First-principles data

formula  space group  functional  remark  result  observed
BaPd2Bi2  P4/mmm  MACE-MPA-0 (machine-learned potential)  doubtful: it relaxed to a cell whose proportions differ from the given one's by over 8%  Voigt–Reuss–Hill shear modulus 16.36 GPa; aggregate Young's modulus Y (VRH) 42.27 GPa; C11 75.27 GPa; C12 9.47 GPa; C13 26.71 GPa; C33 36.87 GPa  -
SnSi2Ge3  #44  DFT-PBEsol  without LO-TO splitting  highest phonon wavenumber at q = 0 (without LO–TO splitting) 397 cm⁻¹  -
CoFe  #166  DFT-r2SCAN  -  density of states within about 0.2 eV of the Fermi energy 0.747 states/eV per atom; average electron speed at the Fermi level 3.631 10⁵ m/s; spin polarisation near the Fermi level -66.89 %; maximum site-projected spin moment 2.753 μ_B  CoFe (Pm-3m): ordered moment 2.9 μB (for Fe, ordered alloy, neutron diffraction and magnetometer)
Li3CoF6  #148  revPBE  doubtful: it includes the strain energy of another functional's geometry  formation energy -2.47 eV/atom  -